Simulation summary

With HSE06-D3(BJ)//r2SCAN+rVV10 with a CCSD(T) cluster correction, we obtain for the etch step F(g) → F (on its neighbour Si), with the surface's Si-Si parted (the first reaction of F• near the Si-Si back bond of (*Si)2(*SiH)SiF) on (2×1)-reconstructed Si(100) carrying one H on every dimer atom (in-plane supercell area: 1.18 nm2) (remark: not checked against measurements; its electronic state is in doubt) a reaction energy (from the separated reactants to the product) of -3.12 eV.
Calculations on a Ga–Sc defect pair (Ga_Mg–Sc_Mg) in MgO (charge -1, spin 1/2, about C2v symmetry, nucleus: Sc with 6 O at 2.15 to 2.32 Å, part of the defect and with the most spin) with HSE (remark: not checked against measurements; the sign means little, as η is near 1) yield a quadrupole coupling eQVzz/h of ⁴⁵Sc of -8.02 MHz and a field-gradient asymmetry η of 0.98.
Calculations on substitutional Zn on the Ru site in amorphous Ru80P20 (site-averaged) with r²SCAN (remark: not checked against measurements; a learned potential made the glass) yield a substitution energy (against bulk Zn and bulk Ru) of -0.20 eV.
Calculations on a Be–Be defect pair (Be_Ga–Be_Ga) in GaN (charge -1, spin 1/2, about Cs symmetry, nucleus: N with 1 Be at 1.83 Å and 3 Ga at 1.93 Å, 2.76 Å from the atom with the most spin) with HSE yield a principal ¹⁴N hyperfine value (smallest in size) of 9.36 MHz, a principal ¹⁴N hyperfine value (middle in size) of 9.42 MHz, a principal ¹⁴N hyperfine value (largest in size) of 18.8 MHz and a core-polarization part of the isotropic ¹⁴N hyperfine coupling of -2.90 MHz.
Calculations on the band of the bend of OH bonded to Ga and In (the 5th highest in wavenumber of 5 such; one mode per cell) at the reacting site after the step O-SiH2(NEt2)* + H2O → O-SiH2(OH)* + HNEt2 (earlier: SiH2(NEt2)2 binds at O-H and loses NEt2 as HNEt2) on amorphous InGaZnO4 with 6.9 OH/nm² (slab model with a cell area of 1.2 nm²) with rev-vdW-DF2 (remark: such values missed their lab check in r2SCAN+rVV10; one small patch, and a learned potential made the glass; the product may have lower forms) yield a harmonic wavenumber of 431 cm-1.
Calculations on intact adsorbed Ru(EtCp)2 on β-Si3N4(0001) termination carrying 6.0 NH2 + 6.0 NH per nm² (areal coverage of 0.67 per square nanometer) with r2SCAN on r2SCAN+rVV10 geometries yield a shift of the vacuum level by the adsorbate (relative to the adsorbate-free surface) of 0.05 eV.
With r2SCAN ΔSCF, we obtain for a vacancy–vacancy defect pair (v_Ga–v_P) in GaP (charge 0, atom: Ga with 3 P at 2.29 to 2.31 Å, 2.9 Å from the defect) (remark: such values missed their lab check, which had only other elements; one k-point can split like atoms by about 0.3 eV) an initial-state part of the Ga 2p shift (relative to the perfect crystal) of 0.78 eV.
Calculations on the transition-state structure for B diffusing into the W(110) slab (B areal density 1.8 nm⁻², path endpoints: lowest-energy sites on the surface and up to 2.15 Å below it) with rev-vdW-DF2 yield a largest displacement of a host atom of 0.65 Å and a strain energy of the host lattice of 3.22 eV.
Calculations on Mg on Al's site next to Mg on Al's site in θ-Al2O3 in C2/m (charge 0, spin 1, on the Al site with 6 O at a mean 1.93 Å and the Al site with 6 O at a mean 1.93 Å, about Ci symmetry, nucleus: Al with 6 O at 1.87 to 1.96 Å, 1.96 Å from the atom with the most spin, mean of 2 alike) with PBEsol on HSE06 geometries (remark: the isotropic part lacks core polarization) yield an isotropic ²⁷Al hyperfine coupling a of -5.46 MHz and an axial ²⁷Al hyperfine coupling b (A∥ = a + 2b) of 0.25 MHz.
With ωB97M-V/C-PCM//B3LYP-D4, we obtain for the aqueous Si(OH)2F-OSi(OH)3 + HF reaction (Si–O cleavage, SiO2 cluster model) (6 additional explicit water molecules, 1 M etchant, associative mechanism) (remark: this method missed its lab check) a Gibbs energy of the reactant complex relative to the separated reactants (25 °C) of 7.2 kJ/mol, a Gibbs energy of the first transition state relative to the separated reactants (Si-F forms, 25 °C) of 40.9 kJ/mol, a Gibbs energy of the first intermediate relative to the separated reactants (adduct, 25 °C) of 15.5 kJ/mol, a Gibbs energy of the second transition state relative to the separated reactants (H transfer, 25 °C) of 34.3 kJ/mol, a Gibbs energy of the second intermediate relative to the separated reactants (adduct, 25 °C) of 30.6 kJ/mol and a Gibbs energy of the third transition state relative to the separated reactants (Si-O breaks, 25 °C) of 29.1 kJ/mol.
With HSE06 on r2SCAN geometries, we obtain for an In atom (bonded to 6 O at 2.11 to 2.30 Å) in amorphous In-Zn oxide (In:Zn = 5:1) (defect-free, quenched sample 4) (remark: such values missed their lab check, which had only other elements; a learned potential made the glass) a quadrupole coupling C_Q of ¹¹⁵In of 213 MHz.
With r²SCAN, we obtain for heavily aluminum-doped 4H-SiC (P6_3mc) with 0.781% carbon-site substitution (3.8×10²⁰ cm⁻³) (neutral dopant in a periodic supercell, quasi-cubic site with 4 Si neighbors, undoped r2SCAN lattice parameters, 3m site symmetry, without SOC) (remark: not checked against measurements; another form is close in energy, and other methods may prefer it) a dopant scattering potential for holes (rms matrix element times cell volume, between states 0.31 Å⁻¹ apart and 0.06 eV from the band edge) of 70 eV Å³.